First-principles data

crystal & symmetry & system & method & result \\
\hline
monoclinic hafnium dioxide & P2$_1$/c, monoclinic & Ag substitutional on Hf, 0 charge state, S = 1/2, symmetry close to C1 & DD-PBE0 on HSE06 geometries & net spin on all the Ag atoms 0.00 electrons; net spin on all the Hf atoms -0.03 electrons; net spin on all the O atoms 1.02 electrons \\
β-trisilicon tetranitride & - & interstitial Ag atom, q = 0, S = 1/2, approximately C_3h symmetry & PBEsol on HSE06 geometries & net spin on all the Ag atoms 0.39 electrons; net spin on all the N atoms 0.48 electrons; net spin on all the Si atoms 0.13 electrons \\